Computed values

The S–Zr complex (S_N–Zr_Al) in wurtzite aluminum nitride [P63mc] (charge +1, spin 1/2, about Cs symmetry, nucleus: N with 3 Al at 1.85 to 1.87 Å and 1 Zr at 2.13 Å, 2.13 Å from the atom with the most spin) was studied in hybrid DFT (HSE06), where its ¹⁴N HFC principal value Aii (lowest in magnitude) equals -3.04 MHz, its ¹⁴N HFC principal value Aii (second largest in magnitude) equals -3.21 MHz, its principal ¹⁴N hyperfine coupling constant of largest magnitude equals 3.66 MHz and its core spin-polarisation contribution to the ¹⁴N Fermi contact term equals -1.44 MHz.